SiH<sub>2</sub>F<sub>2</sub>* dissociation to SiHF<sub>2</sub>* + H* on the NiSi(111) surface exposing both Ni and Si
functional: harmonic transition-state theory on optB88-vdW//rev-vdW-DF2
remark: the same calculation in rev-vdW-DF2 missed its lab check on barriers
log10 of the forward rate constant in s⁻¹ at 200 °C: 8.7
log10 of the forward rate constant in s⁻¹ at 300 °C: 9.2
log10 of the forward rate constant in s⁻¹ at 400 °C: 9.5
log10 of the backward rate constant in site⁻¹ s⁻¹ at 300 °C and unit coverages: 0.3
log10 of the reaction probability per gas-surface collision at 300 °C: -3.3

reaction TiF<sub>4</sub>* + H* → TiF<sub>3</sub>* + HF* on Si-terminated C54-TiSi<sub>2</sub>(111)
functional: harmonic transition-state theory on rev-vdW-DF2
remark: this method missed its lab check on barriers; the saddle is only one stage's, and another may be higher; DFT didn't follow the whole path
log10 of the forward rate constant in s⁻¹ at 200 °C, per site at unit coverages: -2.7
log10 of the forward rate constant in s⁻¹ at 300 °C, per site at unit coverages: -0.1
log10 of the forward rate constant in s⁻¹ at 400 °C, per site at unit coverages: 1.8
log10 of the backward rate constant in site⁻¹ s⁻¹ at 300 °C and unit coverages: 8.0

SiH<sub>2</sub>F<sub>2</sub>(ads) → SiHF<sub>2</sub>(ads) + H(ads) on tetragonal MoSi<sub>2</sub>(110) (Mo/Si termination)
functional: harmonic transition-state theory on RPBE//rev-vdW-DF2
remark: it probably has a faster way to split
log10 of the forward rate constant in s⁻¹ at 200 °C: 12.5
log10 of the forward rate constant in s⁻¹ at 300 °C: 12.6
log10 of the forward rate constant in s⁻¹ at 400 °C: 12.7
log10 of the backward rate constant in site⁻¹ s⁻¹ at 300 °C and unit coverages: 12.1
log10 of the reaction probability per gas-surface collision at 300 °C: 0.0

surface reaction CCCCC(a) → CCC(a) + C2(a) on Si-terminated MnP-structured RhSi(011) (axes b < a < c)
functional: harmonic transition-state theory on optB88-vdW//rev-vdW-DF2
remark: the same calculation in rev-vdW-DF2 missed its lab check on barriers; a much lower path may exist
log10 of the forward rate constant in s⁻¹ at 200 °C: -6.0
log10 of the forward rate constant in s⁻¹ at 300 °C: -2.7
log10 of the forward rate constant in s⁻¹ at 400 °C: -0.4
log10 of the backward rate constant in site⁻¹ s⁻¹ at 300 °C and unit coverages: 4.3

the reaction Ru(OH)* → Ru* + OH* on Ru(10-11)
functional: harmonic transition-state theory on optB88-vdW//rev-vdW-DF2
remark: the same calculation in rev-vdW-DF2 missed its lab check on barriers
log10 of the forward rate constant in s⁻¹ at 200 °C: 3.4
log10 of the forward rate constant in s⁻¹ at 300 °C: 4.8
log10 of the forward rate constant in s⁻¹ at 400 °C: 5.8
log10 of the backward rate constant in site⁻¹ s⁻¹ at 300 °C and unit coverages: 7.7

reaction SiF* → F* + Si* on Si/Ti-terminated Ti5Si3(0001)
functional: harmonic transition-state theory on r2SCAN+rVV10//rev-vdW-DF2
remark: the same calculation in rev-vdW-DF2 missed its lab check on barriers; run without spin, with rev-vdW-DF2's change with spin added; the program warned about an electronic state
log10 of the forward rate constant in s⁻¹ at 200 °C: 9.8
log10 of the forward rate constant in s⁻¹ at 300 °C: 10.3
log10 of the forward rate constant in s⁻¹ at 400 °C: 10.6
log10 of the backward rate constant in site⁻¹ s⁻¹ at 300 °C and unit coverages: -0.7

the reaction N2H4* → NH2NH* + H* on Ir(111) precovered with 1.9 (MeCp) per nm², 1.61 nm² cell
functional: harmonic transition-state theory on rev-vdW-DF2
remark: this method missed its lab check on clean surfaces' barriers
log10 of the forward rate constant in s⁻¹ at 200 °C: 6.0
log10 of the forward rate constant in s⁻¹ at 300 °C: 7.0
log10 of the forward rate constant in s⁻¹ at 400 °C: 7.7
log10 of the backward rate constant in site⁻¹ s⁻¹ at 300 °C and unit coverages: 5.3

elementary step CH<sub>3</sub>CH(CH<sub>3</sub>)NCHCHNC(CH<sub>2</sub>)CH<sub>3</sub>* → CH<sub>3</sub>CH(CH<sub>3</sub>)NCHCNC(CH<sub>2</sub>)CH<sub>3</sub>* + H* on the Ni-terminated (100) surface of δ-Ni<sub>2</sub>Si (axes b < a < c)
functional: harmonic transition-state theory on r2SCAN+rVV10//rev-vdW-DF2
remark: the same calculation in rev-vdW-DF2 missed its lab check on barriers
log10 of the forward rate constant in s⁻¹ at 200 °C: 5.3
log10 of the forward rate constant in s⁻¹ at 300 °C: 7.0
log10 of the forward rate constant in s⁻¹ at 400 °C: 8.2
log10 of the backward rate constant in site⁻¹ s⁻¹ at 300 °C and unit coverages: 7.5
log10 of the reaction probability per gas-surface collision at 300 °C: 0.0

elementary step Al(CH<sub>3</sub>)<sub>3</sub>F* + TiF<sub>3</sub>* → Al(CH<sub>3</sub>)<sub>2</sub>F* + Ti(CH<sub>3</sub>)F<sub>3</sub>* on Al-terminated Al<sub>3</sub>Ti(110)
functional: harmonic transition-state theory on RPBE//rev-vdW-DF2
log10 of the forward rate constant in s⁻¹ at 200 °C, per site at unit coverages: 9.6
log10 of the forward rate constant in s⁻¹ at 300 °C, per site at unit coverages: 10.1
log10 of the forward rate constant in s⁻¹ at 400 °C, per site at unit coverages: 10.5
log10 of the backward rate constant in site⁻¹ s⁻¹ at 300 °C and unit coverages: 5.8

surface reaction CCCCC(a) → CCC(a) + C2(a) over Si-terminated PtSi(011) (axes b < a < c)
functional: harmonic transition-state theory on RPBE//rev-vdW-DF2
remark: a much lower path may exist
log10 of the forward rate constant in s⁻¹ at 200 °C: -18.5
log10 of the forward rate constant in s⁻¹ at 300 °C: -13.1
log10 of the forward rate constant in s⁻¹ at 400 °C: -9.2

decomposition of surface-bound Al(N(CH<sub>3</sub>)<sub>2</sub>)(C5H5) into adsorbed Al(N(CH<sub>3</sub>)<sub>2</sub>) and cyclopentadienyl fragments on the (110) face of RhAl terminated by aluminum and rhodium
functional: harmonic transition-state theory on optB88-vdW//rev-vdW-DF2
remark: the same calculation in rev-vdW-DF2 missed its lab check on barriers; no saddle, and the path may rise further
log10 of the forward rate constant in s⁻¹ at 200 °C: 10.3
log10 of the forward rate constant in s⁻¹ at 300 °C: 10.6
log10 of the forward rate constant in s⁻¹ at 400 °C: 10.9
log10 of the backward rate constant in site⁻¹ s⁻¹ at 300 °C and unit coverages: 9.7

surface reaction Mo(C<sub>6</sub>H<sub>6</sub>)(CO)<sub>3</sub>(ads) + O(ads) → Mo(C<sub>6</sub>H<sub>6</sub>)(CO)<sub>2</sub>(ads) + CO<sub>2</sub>(ads) on Mo(110)
functional: harmonic transition-state theory on RPBE//rev-vdW-DF2
log10 of the forward rate constant in s⁻¹ at 200 °C, per site at unit coverages: -12.3
log10 of the forward rate constant in s⁻¹ at 300 °C, per site at unit coverages: -7.9
log10 of the forward rate constant in s⁻¹ at 400 °C, per site at unit coverages: -4.7
log10 of the backward rate constant in site⁻¹ s⁻¹ at 300 °C and unit coverages: 2.4

reaction CH3* → CH2* + H* on Al-terminated θ-CuAl2(001) precovered with 8.2 CH3 per nm², surface cell area 1.46 nm²
functional: harmonic transition-state theory on r2SCAN+rVV10//rev-vdW-DF2
remark: the same calculation in rev-vdW-DF2 missed its lab check on clean surfaces' barriers; the surface itself rearranges; the layer rearranges into a higher form than its reference, and a lower one may exist
log10 of the forward rate constant in s⁻¹ at 200 °C: -4.7
log10 of the forward rate constant in s⁻¹ at 300 °C: -1.6
log10 of the forward rate constant in s⁻¹ at 400 °C: 0.6
log10 of the backward rate constant in site⁻¹ s⁻¹ at 300 °C and unit coverages: -0.4

step in which adsorbed RuCl4 and adsorbed AlCl3 react to give adsorbed AlCl4 and adsorbed RuCl3 on Al-terminated RuAl(100)
functional: harmonic transition-state theory on optB88-vdW//rev-vdW-DF2
remark: the same calculation in rev-vdW-DF2 missed its lab check on barriers; close to its periodic image, so may depend on the cell's size
log10 of the forward rate constant in s⁻¹ at 200 °C, per site at unit coverages: 1.1
log10 of the forward rate constant in s⁻¹ at 300 °C, per site at unit coverages: 3.1
log10 of the forward rate constant in s⁻¹ at 400 °C, per site at unit coverages: 4.5

Ta(NH<sub>3</sub>)Br* → TaBr* + NH<sub>3</sub>* on the N-terminated ε-TaN(10-11) surface
functional: harmonic transition-state theory on RPBE//rev-vdW-DF2
remark: the barrier may be too low, as DFT didn't follow the whole path; the saddle is mainly another motion than the bond's breaking
log10 of the forward rate constant in s⁻¹ at 200 °C: 8.2
log10 of the forward rate constant in s⁻¹ at 300 °C: 9.0
log10 of the forward rate constant in s⁻¹ at 400 °C: 9.5
log10 of the backward rate constant in site⁻¹ s⁻¹ at 300 °C and unit coverages: 5.6

reaction cyclo[CH(O)CHCHCHCH]* → (Cp)* + O* on Rh(111) precovered with 9.9 O per nm², surface cell area 1.01 nm²
functional: harmonic transition-state theory on optB88-vdW//rev-vdW-DF2
remark: the same calculation in rev-vdW-DF2 missed its lab check on clean surfaces' barriers; the layer rearranges into a higher form than its reference, and a lower one may exist; the search may have missed a lower arrangement of the layer
log10 of the forward rate constant in s⁻¹ at 200 °C: 1.5
log10 of the forward rate constant in s⁻¹ at 300 °C: 3.7
log10 of the forward rate constant in s⁻¹ at 400 °C: 5.2
log10 of the backward rate constant in site⁻¹ s⁻¹ at 300 °C and unit coverages: 1.6